{"formula": "tetragonal barium titanium tin oxide (Ba2TiSnO6)", "sg": "P4/mmm", "case": "-2.4% isotropic strain within the (100) plane", "xc": "DFT-PBE", "remark": "doubtful", "hole mass (harmonic mean over directions) [m_e]": 1.144}
{"formula": "hexagonal C2GeTi", "sg": "P63mc", "xc": "DFT-PBEsol", "remark": "doubtful", "hole mass (harmonic mean over directions) [m_e]": 1.047}
{"formula": "tetragonal strontium hafnium titanium oxide (Sr2HfTiO6)", "sg": "P4/mmm", "case": "at p = 20 GPa", "xc": "DFT-PBE", "remark": "doubtful", "hole mass (harmonic mean over directions) [m_e]": 1.193}
{"formula": "hexagonal ordered W0.5Mo0.5Te2", "sg": "P-6m2", "case": "+1% isotropic strain within the (0001) plane", "xc": "rev-vdW-DF2", "hole mass (harmonic mean over directions) [m_e]": 1.300, "energy relative to the unstrained cell [meV/atom]": 2.276, "mean in-plane stress, positive in tension [GPa]": 1.472}
{"formula": "tetragonal calcium aluminum tantalum oxide (Ca2AlTaO6)", "sg": "I4/m", "case": "at p = 12 GPa", "xc": "DFT (LDA)", "remark": "doubtful", "hole mass (harmonic mean over directions) [m_e]": 2.012}
{"formula": "tetragonal scandium gallium aluminum nitride (Sc2GaAlN4)", "sg": "P4/mmm", "xc": "DFT-PBEsol", "hole mass (harmonic mean over directions) [m_e]": 0.252, "shear modulus (Hill average) [GPa]": 159.0, "Young's modulus (Hill average) [GPa]": 383.5, "elastic constant C11 [GPa]": 461.3, "elastic constant C12 [GPa]": 66.79}
{"formula": "Ga6Al2P7As", "sg": "P3m1", "xc": "PBEsol+D3(BJ)", "hole mass (harmonic mean over directions) [m_e]": 0.314}
{"formula": "trigonal AlBN2", "sg": "P3m1", "case": "uniaxial strain ∥ [11-20]: -3%", "xc": "PBEsol+D3(BJ)", "hole mass (harmonic mean over directions) [m_e]": 0.867, "energy relative to the unstrained cell [meV/atom]": 9.284, "uniaxial stress, positive in tension [GPa]": -12.48}
{"formula": "tetragonal lutetium tantalum oxide (LuTaO4)", "sg": "I-4m2", "xc": "DFT-r2SCAN", "hole mass (harmonic mean over directions) [m_e]": 2.946}
{"formula": "W3MoSe6Te2", "sg": "Pmm2", "xc": "optB88-vdW", "hole mass (harmonic mean over directions) [m_e]": 1.000}
{"formula": "hexagonal calcium mercury tin selenide (CaHgSnSe3)", "sg": "P-6", "case": "at the lattice parameters of CaHgGeSe3", "xc": "DFT-PBE", "remark": "doubtful: the gap is so narrow that the bands may be inverted", "hole mass (harmonic mean over directions) [m_e]": 0.703}
{"formula": "monoclinic indium gallium aluminum selenide (InGaAl2Se6)", "sg": "Cm", "case": "ε_biax = +2.4% in the (001) plane, all other strains zero", "xc": "DFT-PBE", "remark": "doubtful", "hole mass (harmonic mean over directions) [m_e]": 0.770}
{"formula": "tetragonal AsCCsLuSc", "sg": "P42mc", "xc": "DFT-PBEsol", "hole mass (harmonic mean over directions) [m_e]": 0.745, "energy relative to the P4mm order [meV/atom]": 1.032}
{"formula": "AlGaIn2Se2Te2", "case": "isolated sheet", "xc": "DFT-PBEsol", "hole mass (harmonic mean over directions) [m_e]": 0.227}
{"formula": "rhombohedral AgLiNbO6Ta", "sg": "R3", "case": "at the lattice parameters of NaLiTaNbO6", "xc": "SCAN", "remark": "doubtful", "hole mass (harmonic mean over directions) [m_e]": 1.939}
{"formula": "Pb2SnTiO6", "sg": "P4mm", "xc": "PBEsol+U", "hole mass (harmonic mean over directions) [m_e]": 0.703}
{"formula": "rhombohedral Cl3Cs2HfI3", "sg": "R3m", "xc": "DFT-PBEsol", "hole mass (harmonic mean over directions) [m_e]": 0.681}
{"formula": "cubic CaO3Zr", "xc": "DFT-r2SCAN", "remark": "doubtful", "hole mass (harmonic mean over directions) [m_e]": 1.299}
{"formula": "ScNbO4", "sg": "P-4m2", "case": "on the lattice of YNbO4", "xc": "DFT-PBEsol", "remark": "doubtful", "hole mass (harmonic mean over directions) [m_e]": 1.679}
{"formula": "tetragonal ordered Cd0.25Mg0.75O", "sg": "P-4m2", "xc": "DFT (LDA)", "remark": "doubtful", "hole mass (harmonic mean over directions) [m_e]": 1.114}
{"formula": "rhombohedral silver aluminum oxide (AgAlO2)", "sg": "R-3m", "xc": "PW91", "remark": "doubtful", "hole mass (harmonic mean over directions) [m_e]": 1.286}
{"formula": "Bi2S3", "case": "sheet, on the lattice of Bi2Se3", "xc": "r²SCAN+D3(BJ)", "remark": "doubtful", "hole mass (harmonic mean over directions) [m_e]": 0.932}
{"formula": "HfSSe", "case": "isolated sheet", "xc": "GLLB-SC", "hole mass (harmonic mean over directions) [m_e]": 0.256}
{"formula": "BaSrZr2O6", "sg": "Fm-3m", "xc": "GLLB-SC", "remark": "doubtful", "hole mass (harmonic mean over directions) [m_e]": 1.505}
{"formula": "monoclinic AlBN4Y2", "sg": "Cm", "xc": "DFT-PBE", "hole mass (harmonic mean over directions) [m_e]": 1.887}
{"formula": "SiGeN2O", "sg": "P21", "xc": "DFT-r2SCAN", "remark": "doubtful", "hole mass (harmonic mean over directions) [m_e]": 2.110}
{"formula": "BaSrTi2O6", "sg": "Pmm2", "case": "at 3 GPa", "xc": "DFT-r2SCAN", "remark": "doubtful", "hole mass (harmonic mean over directions) [m_e]": 1.181}
{"formula": "monoclinic indium gallium oxide (InGaO3)", "sg": "Cm", "case": "+3% [001] uniaxial strain, lateral dimensions fixed", "xc": "DFT (LDA)", "remark": "doubtful", "hole mass (harmonic mean over directions) [m_e]": 2.646}
{"formula": "tetragonal ordered In0.6Ga0.4P", "sg": "I-4m2", "case": "uniaxial strain ∥ [100]: +1.2%", "xc": "DFT-PBE", "hole mass (harmonic mean over directions) [m_e]": 0.139, "energy relative to the unstrained cell [meV/atom]": 0.991, "uniaxial stress, positive in tension [GPa]": 1.139}
{"formula": "Cu2InAlO4", "sg": "C2/m", "xc": "DFT-PBEsol", "remark": "doubtful", "hole mass (harmonic mean over directions) [m_e]": 2.959}
{"formula": "hexagonal ordered In0.5Ga0.5S", "sg": "P-6m2", "xc": "PBE+D3", "hole mass (harmonic mean over directions) [m_e]": 0.350, "shear modulus (Hill average) [GPa]": 21.21, "Young's modulus (Hill average) [GPa]": 52.84, "elastic constant C11 [GPa]": 90.02, "elastic constant C12 [GPa]": 26.89}
{"formula": "Ge4S2SeTe", "case": "sheet", "xc": "SCAN", "remark": "doubtful: it relaxed to a cell whose proportions differ from the given one's by over 8%", "hole mass (harmonic mean over directions) [m_e]": 0.403}